Simulation summary

## TiSn2S3Se3 [P3m1], neutral S-on-Sn antisite (site 1 of 2), 36-atom cell
PBE+D3(BJ) results
average outward displacement of the defect's nearest neighbors: -0.085 Å
largest host-atom relaxation distance: 0.095 Å

## Fe₅ZnO₈ [F-43m], point defect Zn_Fe (q = 0) (4-fold site), 28-atom cell
PBEsol results
average outward displacement of the defect's nearest neighbors: 0.100 Å
largest host-atom relaxation distance: 0.102 Å

## InGa₂P₃ [I-4m2], point defect V_In (q = 0), 30-atom cell
PBEsol results
average outward displacement of the defect's nearest neighbors: -0.358 Å
largest host-atom relaxation distance: 0.408 Å

## MgO, point defect V_Mg (q = 0), 54-atom cell
LDA results
average outward displacement of the defect's nearest neighbors: 0.107 Å
largest host-atom relaxation distance: 0.107 Å

## Th₃Au₄ [R-3], point defect V_Au (q = 0) (site 3 of 3), 28-atom cell
r²SCAN results
average outward displacement of the defect's nearest neighbors: -0.035 Å
largest host-atom relaxation distance: 0.391 Å

## ZrMoTe₈ [P422], point defect Te_Mo (q = 0), 40-atom cell
PBE results
average outward displacement of the defect's nearest neighbors: 0.226 Å
largest host-atom relaxation distance: 0.270 Å

## alpha-quartz GeO₂, point defect V_Ge (q = 0), 27-atom cell
PBEsol results
average outward displacement of the defect's nearest neighbors: -0.225 Å
largest host-atom relaxation distance: 0.647 Å

## WPtPd [Imm2], point defect W_Pd (q = 0), under -1.2% of biaxial strain in the (001) plane (on the ordered crystal's own axes), 27-atom cell
PBEsol results
average outward displacement of the defect's nearest neighbors: -0.009 Å
largest host-atom relaxation distance: 0.030 Å